Q: What does r2SCAN with semicore states give for a Zn atom (bonded to 4 O at 1.88 to 2.03 Å) in low-density amorphous InGaZnO₄ (4.75 g/cm³) (pristine structure from quench run 6) (remark: such values missed their lab check; a learned potential made the glass; the sign means little, as η is near 1)?
A: The QCC C_Q for Zn-67 is -17.1 MHz.